Calculated properties

* BaGa2SiSe6 (P1), pair: Ga Si: PET-MAD scaled to r2SCAN, in a cluster expansion on structures that the potential relaxed and DFT didn't order–disorder temperature T_OD from a cluster expansion fitted to ML-potential energies and scaled to DFT 500 K, temperature at which the structure becomes fully disordered in a machine-learning potential's cluster expansion, rescaled to DFT 530 K, antisite fraction at 1000 K (MLIP cluster expansion scaled to DFT) 66.7 %, DFT-scaled ordering energy (ML potential cluster expansion) 14 meV per atom